First-principles data

| compound | symmetry | system | functional | result |
|---|---|---|---|---|
| Mg2ZnBN3 | #194 | - | DFT-HSE06 | calculated largest eigenvalue gap in the neighborhood of the Fermi level 2.104 eV; calculated occupied-unoccupied gap 2.104 eV |
| SrPb2F6 | #71 | (001)-oriented surface, t_film = 6.2 Å | DFT-r2SCAN | calculated VBM–CBM gap 4.53 eV |
| Ba6Bi3O2 | #139 | neutral O vacancy defect, vs. pure elements, 33 atoms/cell | DFT-PBEsol | defect formation enthalpy ΔH_f 3.91 eV |
| Hf4Co7Ge6 | #229 | Nb replacing Hf, 1 in every 8 substituted | DFT-PBEsol | energy of substitution 1.14 eV |
| YSn3 | - | (111) slab, thickness of about 11 Å, with substitution of the outermost Sn by Pd | DFT-PBEsol | ⟨d_NN⟩ 2.783 Å; z_max − z_min of the atomic positions 7.854 Å; distance from a substituent to the closest unsubstituted atom of the slab 2.735 Å |
| Nb2CuZn3 | #194 | neutral Nb vacancy defect, 36-atom supercell | DFT-PBEsol | near-Fermi-level density of states (DOS, window half-width ≈ 0.4 eV) 0.729 states/eV per atom |
| Ca4SeTe3 | #65 | - | TASK | calculated largest eigenvalue gap in the neighborhood of the Fermi level 2.775 eV; calculated occupied-unoccupied gap 2.775 eV |
| SrRuAgP | P4/nmm | - | DFT-PBEsol | heat of formation -0.63 eV atom⁻¹ |